Simulation summary

* HgPtMg$_2$ (space group P6$_3$/mmc): DFT-PBEsol calculated density 9.523 g/cm^3, average nearest-neighbor distance 2.698 angstrom, unit cell dimension a 4.680 angstrom, c 8.170 angstrom, mean Hg-site bond distance (CN = 3) 2.702 angstrom
* YLiTe$_2$ (space group R-3m): DFT-PBEsol calculated density 5.302 g/cm^3, average nearest-neighbor distance 3.003 angstrom, unit cell dimension a 4.276 angstrom, c 20.83 angstrom, mean Y-site bond distance (CN = 6) 3.049 angstrom